AlSb by vdW-DF-cx → elastic modulus C33 80.4 GPa, elastic modulus C44 37.5 GPa, elastic modulus C66 37.5 GPa [experiment: C44 41.55 GPa (sphalerite, 300 K, ultrasonic wave propagation)]
tetragonal Ca12Al14O33 in I-4, #82 by HSE06+D3 → a 11.911 Å, unit-cell edge length c 11.819 Å
RhAs3 in Im-3 by r2SCAN+D3 → E_f -0.5 eV atom⁻¹
lacunar spinel GaV4S8 in F-43m, #216 by vdW-DF2 → net spin moment 0.4 Bohr magnetons per atom [experiment: saturation moment per atom 0.062 μB]